DFT results

formula & theory & remark & step-foot adsorption energy, E_ads = E(slab+atom) − E(slab) − E(atom) [eV] \\
\hline
individual Ru adatom at the Mg(0001) B-step with triangular microfacets & RPBE & the same calculation in r2SCAN+rVV10 missed its lab check on metal adatoms; the adatom is metastable, as it's lower once it enters or rearranges the surface; functionals disagree on its spin & -4.210 \\
single zinc adatom at an A-type step, with its square microfacet, on Ag(111) & PBEsol & the same calculation in r2SCAN+rVV10 missed its lab check on metal adatoms & -1.649 \\